DFT results

quartz (silicon dioxide) in P3_221, B–Cu defect pair (B(Si)–Cu(i)), charge +1, spin 1/2, about C1 symmetry, nucleus: O with 1 B at 1.54 Å, 1 Si at 1.66 Å and 1 Cu at 2.00 Å, 2.0 Å from the atom with the most spin by r2SCAN on HSE06 geometries (remark: in a test radical the isotropic part was over 25% off the all-electron value) → isotropic hyperfine parameter a for ¹⁷O -55.2 MHz, anisotropic ¹⁷O hyperfine coupling constant b (A∥ = a + 2b) -15.2 MHz
the reaction BOC(CH3)(CHC(CH3)(O))* → acac* + B* on Ru(10-15), acac: acetylacetonate by r2SCAN+rVV10//rev-vdW-DF2 (remark: not checked against measurements) → ΔE_rxn (species adsorbed separately) -0.08 eV
a-Si3N4 with an areal density of 4.3 per nm² for NH2 and 4.3 per nm² for NH, reaction N-H* + Hf(NMe2)4 → N-Hf(NMe2)3* + HNMe2 (Hf(NMe2)4 = tetrakis(dimethylamido)hafnium) at a full inhibitor layer of dichlorodimethylsilane (bound by SiMe2Cl2 + H* → SiC2H6Cl* + HCl; 2.6 per nm²), A = 1.16 nm² per cell by optB88-vdW//r2SCAN+rVV10 (remark: not checked against measurements; its edge-sharing tetrahedra may be unusually reactive; one patch of a glass that a learned potential made; the slab has a lower form) → ΔE‡ relative to the separated reactants 0.86 eV, barrier height measured from the adsorbed state 1.88 eV, ΔETS = ETS(with inhibitor) − ETS(without inhibitor), best site on each surface 1.80 eV, reaction energy to the adsorbed products, relative to the separated reactants 0.81 eV, reaction energy to the fully separated products, referenced to the separated reactants 0.25 eV
amorphous HfO2 between TaN(001) electrodes with 4.8 more O per nm², Ta atom (bonded to 5 N at 1.98 to 2.40 Å and 1 O at 2.23 Å; 2.0 Å from the defect's centre; in the electrode's outer plane) at an O vacancy (2.0 Å into the amorphous HfO2 from the electrode's outer plane) in a stack by r2SCAN (remark: one small model of the interface; the stack has a lower, rebuilt form; includes a wider rearrangement of the stack; atoms move off their sites; a lower structure may be missing) → Bader partial charge q of tantalum (ground state) 2.02 e
diamond cubic Si in Fd-3m, Al on Si's site next to interstitial Fe, charge +1, spin 2, about Cs symmetry, nucleus: Si with 4 Si at 2.36 to 2.40 Å and 1 Fe at 2.90 Å, 2.9 Å from the atom with the most spin, mean of 2 alike by r2SCAN on HSE06 geometries (remark: the isotropic part lacks core polarization) → ²⁹Si Fermi contact term -5.80 MHz, ²⁹Si dipolar hyperfine coupling T (A∥ = a_iso + 2T) -0.46 MHz
gas-phase dissociative ionization e⁻ + InH3(NCMe) → InH2(NCMe)⁺ + H + 2 e⁻, NCMe: acetonitrile by CCSD(T)//ωB97X-D3(BJ) (remark: not checked against measurements) → 0 K thermochemical threshold energy 8.51 eV
titanium disilicide in Fddd, Ti self-interstitial (Ti(i)), Ti-Si dumbbell at a Si site, most stable dumbbell found, cell setting a < b < c by r2SCAN → point-defect relaxation volume from a 96-site supercell calculation 22.8 Å^3, Bader charge on the interstitial Ti atom 0.90 e
InGaZnO4 in P2/m, W on In's site, Ga and Zn ordered in rows, charge +3, on the In site with 6 O at 2.15 to 2.21 Å, atom: O with 1 W at 1.87 Å, 1 Zn at 2.15 Å and 2 In at 2.30 to 2.48 Å, 1.9 Å from the defect by PBEsol ΔSCF on r2SCAN geometries (remark: such values missed their lab check) → oxygen 1s core-electron binding energy minus its value at the same site in the defect-free lattice 1.46 eV, O 1s XPS chemical shift vs. the mean of all oxygen sites in the defect-free crystal 1.22 eV
clean Mo(110), inhibitor layer of pentanenitrile (bound by BuCN → C5H8N* + ½ H2), in-plane cell area 1.54 nm², areal density of 0.7 molecules/nm² by r2SCAN+rVV10 → electronic work function (eWF) 4.25 eV
cubic diamond (carbon), As–C defect pair (As(C)–C(i)), charge 0, Cs symmetry, atom: the defect's C, with 3 C and 1 As as neighbours by r2SCAN (remark: the defect's name may not fit its relaxed structure; the defect has a further local mode, which wasn't calculated) → largest principal self-force constant with all other atoms frozen 89.0 eV/Å², middle eigenvalue of the on-site force-constant matrix with all other atoms held fixed 57.7 eV/Å², self-force constant along the softest principal axis with the rest of the lattice frozen 33.7 eV/Å²
bare Cu(111), tetrakis(ethylmethylamido)hafnium adsorbed on a full inhibitor layer of butylphosphonic acid (bound by BuPO3H2 → PC4H10O3* + ½ H2; 5.4 per nm²), 1.48 nm² cell by rev-vdW-DF2//r2SCAN+rVV10 (remark: not checked against measurements) → E_ads of the molecule (negative = bound) -0.52 eV
gaseous Hf(NEtMe)4, name: tetrakis(ethylmethylamido)hafnium (TEMAH) by ωB97X-D3(BJ) → shortest center-to-ligand Hf-N distance 2.045 Å, longest Hf(center)–N(ligand) distance 2.061 Å, smallest N–Hf–N bond angle 107 °, maximum N-Hf-N angle 115 °
the gas-phase dissociative electron attachment e⁻ + CFClBr2 → CFClBr + Br⁻ by CCSD(T)//ωB97X-D3(BJ) (remark: not checked against measurements) → 0 K thermochemical threshold energy -0.75 eV
bare Mo(110) versus dried amorphous SiO2, with strained, exposed Si and 1.4 free OH per nm², initial uptake of MoCl5 with no inhibitor, partial pressure of the precursor: 10 Pa by transition-state theory on r2SCAN+rVV10 (no better than guessing on published processes) (remark: this method missed its lab check on sticking probabilities; first steps on ideal surfaces, not a film's selectivity; one patch of a glass that a learned potential made; the slab has a lower form; this approach missed its lab check on selectivity; uptake on Mo(110) may be too high; uptake on dried SiO2 may be too high) → log10 of the uptake rate on Mo(110) over that on dried SiO2 (250 °C) 0.0, log10 of the uptake rate on Mo(110) over that on dried SiO2 (400 °C) 0.0, log10 of the uptake rate on Mo(110) over that on dried SiO2 (550 °C) 0.0
cobalt aluminide in Pm-3m, freestanding 3.99 nm (110) film, 20-atomic-layer-thick film by PBEsol (remark: this method missed its lab check on elements' work functions) → workfunction ϕ 4.95 eV
zinc blende silicon carbide, As interstitial (As(i)), charge +5, defect conc. 1E20 cm-3, w/o free-carrier scattering by HSE06 (partly with r2SCAN force constants) + T-matrix and Boltzmann transport (remark: the same calculation in r2SCAN missed its lab check on dopants that give free carriers; the defect's scattering is probably a little low) → average phonon-defect scattering rate at 2 THz due to force-constant changes only 0.11 ns⁻¹, average phonon-defect scattering rate at 3 THz due to force-constant changes only 0.78 ns⁻¹, average phonon-defect scattering rate at 4 THz due to force-constant changes only 3.4 ns⁻¹, average phonon-defect scattering rate at 6 THz due to force-constant changes only 25 ns⁻¹, average phonon-defect scattering rate at 8 THz due to force-constant changes only 160 ns⁻¹, average phonon-defect scattering rate at 12 THz due to force-constant changes only 270 ns⁻¹
amorphous Si2N2O surface with 1.7 NH2/nm², 3.4 OH/nm² and 3.4 NH/nm², etch step (*N)(*O)2SiF + HF(g) → (*O)2SiF2 + *NH (HF breaking the Si-N back bond, with a neighbouring group of the surface as the proton's relay), at the Si that starts bonded to F at 1.59, O at 1.62, O at 1.62 and N at 1.70 Å, whose 1.70 Å bond breaks, 1.18 nm² cell by RPBE//r2SCAN+rVV10 (remark: not checked against measurements; one patch of a glass that a learned potential made; one site of one small amorphous model; the surface is metastable, as it has a lower form) → E_ads of the reactant (negative if bound) -0.18 eV
gaseous MoO2Cl(NEt2), name: chloro(diethylamido)dioxomolybdenum by ωB97X-D3(BJ) → Hirshfeld charge q(Mo) 0.87 e, partial charge per O atom (Hirshfeld) -0.36 e, Hirshfeld charge q(Cl) -0.22 e, Hirshfeld charge on the NEt2 ligand 0.07 e
zinc blende boron nitride, Mo dopant on a B site (MoB), q = +1, S = 2/2, without phonon–carrier scattering, n_def = 1×10²⁰ cm⁻³ by r2SCAN + T-matrix and Boltzmann transport (remark: this method missed its lab check on dopants that give free carriers; the defect's scattering is probably a little low; leaves out scattering by the defect's spin or reorientation) → κL reduction at 300 K 62 %, additional thermal resistivity at 300 K 2.0 m K/kW
RuCp2 adsorbed on Ru/Si-terminated CsCl-type RuSi(110) by rev-vdW-DF2 → longest Ru-C bond length in the adsorbate 2.21 Å, longest C–C bond in the adsorbed species 1.45 Å
amorphous HfO2 with 6.7×10¹⁴ OH/cm², reaction OH* + aniline → NHPh* + H2O, at a gas pressure of 10 Pa, in a 1.19 nm² simulation cell by transition-state theory on HSE06-D3(BJ)//r2SCAN+rVV10 (remark: r2SCAN+rVV10 missed its lab check on sticking probabilities; one patch of a glass that a learned potential made) → log₁₀ of the net reaction rate per surface site (s⁻¹) at 150 °C, side reactions ignored -0.9, log₁₀ of the net reaction rate per surface site (s⁻¹) at 250 °C, side reactions ignored 2.0, log₁₀ of the net reaction rate per surface site (s⁻¹) at 350 °C, side reactions ignored 2.2, log₁₀ of the net reaction rate per surface site (s⁻¹) at 450 °C, side reactions ignored 2.1
antipolar orthorhombic (Pbca) Hf0.5Zr0.5O2 co-doped with 12.5 cat.% Gd and 12.5 cat.% Nb, zero external stress, random alloy modelled by one Hf12Zr12Gd4Nb4O64 SQS by LDA (remark: not checked against measurements) → total energy relative to the ferroelectric orthorhombic phase (Pca21) -11.9 meV per formula unit
polar o-HfO2 with 3.12% of the cations replaced by Ca and 1.56% of the O sites left vacant as compensation, (001) thin film under +1% biaxial strain, one quasirandom Hf31CaO63 supercell by LDA (remark: not checked against measurements) → unit-cell dimension a 5.237 Å, b 5.030 Å, lattice constant c 4.983 Å
F-terminated β-Ga2O3(010) (11.6 F/nm²), ligand transfer F* + AlCl(CH3)2 → CH3* + AlFCl(CH3), which hands CH3 to a top Ga atom (originally bonded to 3 F and 2 O; already with 1 CH3 in place of as many F), surface area of 1.37 nm² per cell by transition-state theory on rev-vdW-DF2//r2SCAN+rVV10 (remark: r2SCAN+rVV10 missed its lab check on barriers; a higher saddle may lie on the way; a lower path may exist; the barrier may be largely the molecule's release from another site; the surface is metastable, as it has a lower form) → log10 r (r in s⁻¹ per free site) from the gas phase at 1 Torr, 350 °C -2.7, log10(k/s⁻¹) from the adsorbed state at 150 °C -8.6, log10(k/s⁻¹) from the adsorbed state at 250 °C -4.6, log10(k/s⁻¹) from the adsorbed state at 350 °C -2.0
amorphous oxide with a metal composition of In:Ga:Zn = 1:3:2, Ga atom (bonded to 4 O; 3.77 Å from the defect) at interstitial H (charge -1; as H on metal; nearest metals In at 1.8 Å, Zn at 2.0 Å, In at 2.8 Å, Ga at 2.9 Å and Zn at 3.2 Å) by LAK on r2SCAN geometries (remark: such values missed their lab check; a learned potential made the glass; usually not the lowest form at this charge) → gallium-71 quadrupolar coupling C_Q 20.4 MHz
the aqueous equilibrium [In(H2O)6]³⁺ + H3SiO4⁻ ⇌ [In(H3SiO4)(H2O)5]²⁺ + H2O, ligand, in any protonation state: silicate by PBE0-D3(BJ)/SMD//B3LYP-D4 with 12 explicit outer waters (remark: the same calculation in ωB97M-V/SMD missed its lab check; the method's mean absolute error on like measurements is 2.2 log units) → log10 of the stability constant at 25 °C 4.9
Ge-Si bond breaking by HF2⁻(aq) in SiGe modeled as a Ge(GeH3)(SiH3)(OH)-SiH3 cluster, direct reaction in 1 M etchant without forming an adduct, 3 extra explicit solvent waters by ωB97M-V/C-PCM//B3LYP-D4 (remark: this method missed its lab check; the change with temperature is unreliable; rough, as its top isn't a saddle; ωB97M-V's barriers for Ge and SiGe are far above those from measured etch rates) → base-10 logarithm of the per-bond Eyring rate in s⁻¹ at 80 °C and an etchant concentration of 1 mol L⁻¹ -10.7
CO/HfN(100), Hf/N-terminated surface, in-plane cell area 1.03 nm² by harmonic free energies on optB88-vdW//rev-vdW-DF2 (remark: not checked against measurements; rough, and ignores reactions) → equilibrium coverage at 200 °C and 10 Pa CO 9.7 per nm², equilibrium coverage at 300 °C and 10 Pa CO 0.0 per nm², equilibrium coverage at 400 °C and 10 Pa CO 0.0 per nm²
amorphous WO3 surface bearing 4.1 OH groups per square nanometer, a model of the native oxide on W metal, reaction C2H3O2* + H* → AcOH at a full inhibitor layer of acetic acid (bound by AcOH + OH* → C2H3O2* + H2O; 3.4 per nm²), A = 1.46 nm² per cell by transition-state theory on ωB97M-V//r2SCAN+rVV10 (remark: r2SCAN+rVV10 missed its lab check on layers' densities and losses; a higher saddle may lie on the way; one patch of a glass that a learned potential made) → Arrhenius activation energy of the forward reaction at 250 °C 0.79 eV, log10 of the forward rate constant in s⁻¹ at 250 °C 4.9, log10(k_−1/s⁻¹) for the reverse step at 250 °C 11.6
ZrSi in Cmcm, interstitial Cl by PBEsol (remark: not checked against measurements) → formation energy relative to the most stable Cl site in the extreme Zr-rich limit, where a native defect has zero formation energy 4.73 eV, formation energy relative to the most stable Cl site in the extreme Si-rich limit, where a native defect has zero formation energy 1.99 eV, E_f − E_f,min for Cl sites at mid-range chemical potentials 2.78 eV
bare TiN(100), (cyclopentadienyl)trimethoxohafnium adsorbed, 1.16 nm² cell, gas at 10 Pa by transition-state theory on rev-vdW-DF2//r2SCAN+rVV10 (remark: not checked against measurements; crowded by its periodic images) → log10 θ_mol,eq (fractional, non-reactive) at 250 °C 0.0
zinc(II) oxide in P6_3mc, antimony replacing oxygen at the prismatic stacking fault on the (11-20) plane, R = 1/2[1-101], q = -1 by HSE06 on r2SCAN geometries (remark: not checked against measurements) → segregation energy at the site closest to the fault plane (negative = bound) -0.879 eV